DFT results

Task: estimate the r2SCAN+D3(BJ) result for ZrAuCl6 (P-1) (remark: without LO-TO splitting).
Answer: highest zone-center phonon frequency 344 cm-1

Task: estimate the DFT (r2SCAN) result for Hf3C2 (#166).
Answer: density of states within about 0.2 eV of the Fermi level 0.470 states/eV per atom, Drude plasma energy (mean over directions) 3.614 eV, Drude plasma energy (in the basal plane) 3.860 eV, Drude plasma energy (along c) 3.062 eV, resistivity times mean free path, ρλ (mean over directions) 16.57 10⁻¹⁶ Ω m² and resistivity times mean free path, ρλ (in the basal plane) 14.45 10⁻¹⁶ Ω m²